First-principles data

α-cristobalite SiO2 cut along the (101) plane and hydroxylated to 4.9 Q³ Si–OH groups per nm², etch step (*O)3Si(CH3) + HCl(g) → (*O)3SiCl + CH4(g) (HCl replacing CH3), supercell cross-section 1.63 nm² by rev-vdW-DF2//r2SCAN+rVV10 (remark: not checked against measurements) → adsorption energy before reaction (negative if bound) -0.36 eV, reaction energy (from the separated reactants to the separated products) -0.80 eV, reaction energy (from the separated reactants to the separated products, at the best site found) -0.90 eV, reaction energy (from the separated reactants to the adsorbed products, before desorption) -0.92 eV, desorption energy of the gaseous product 0.13 eV
the (-102) twin boundary in monoclinic ZrO2 by r²SCAN (remark: from thin grains and few k-points, so it can be tenths of an eV off) → theoretical band gap 3.67 eV
amorphous In-Ga-O with In:Ga = 1:5, Ga atom (neighbours O at 1.84, 1.86, 1.86 and 1.90 Å; nearest metal Ga at 3.04 Å; 5.3 Å from the defect) at an O vacancy holding one H (charge 0; as H on metal; the missing O was bonded to 3 Ga; nearest metals Ga at 1.8 Å, Ga at 1.8 Å, Ga at 2.4 Å, Ga at 3.4 Å and Ga at 3.5 Å) by HSE06 on r2SCAN geometries (remark: a learned potential made the glass; this form is never the stable one in HSE06) → net s spin on the atom (in its PAW sphere) 0.005 electrons, net p spin on the atom (in its PAW sphere) 0.006 electrons, net d spin on the atom (in its PAW sphere) 0.001 electrons
adsorbed CH3N(CH3)CHCH2 on Al/Ni-terminated NiAl(110) by detailed balance with unit sticking on rev-vdW-DF2 (remark: this method missed its lab check on binding energies) → log10 of the desorption rate constant in s⁻¹ (200 °C) 9.3, log10 of the desorption rate constant in s⁻¹ (300 °C) 10.9, log10 of the desorption rate constant in s⁻¹ (400 °C) 12.0
the reaction Rh(C2H4)2(Cp)* + O* → Rh(C2H4)2* + cyclo[CH(O)CHCHCHCH]* on Rh(211) by optB88-vdW//rev-vdW-DF2 (remark: the same calculation in rev-vdW-DF2 missed its lab check; the barrier may be far too high, as the path may not begin at the reactant's lowest pose; only an estimate, as no saddle converged) → activation barrier from the separately adsorbed reactants 0.76 eV
gas-phase dissociative ionization e⁻ + Rh(Me-amd)2 → Rh(Me-amd) + Me-amd⁺ (rearranged) + 2 e⁻, Me-amd: N,N'-dimethylacetamidinato by PBE0-D3(BJ)//ωB97X-D3(BJ) (remark: not checked against measurements; a ground state's spin is unsure) → thermochemical threshold energy at 0 K 12.18 eV
CuAl2 (I4/mcm), randomly placed Cu vacancies, 2.9 per 100 lattice sites, or 9% of the Cu sites by r2SCAN on PBEsol geometries → density of states at the Fermi level 0.33 states/(eV atom)
COH(ads) on NiSi2(111) with Si termination by rev-vdW-DF2 (remark: this method missed its lab check) → formation energy (against CH4(g), H2O(g) and H2(g)) 2.87 eV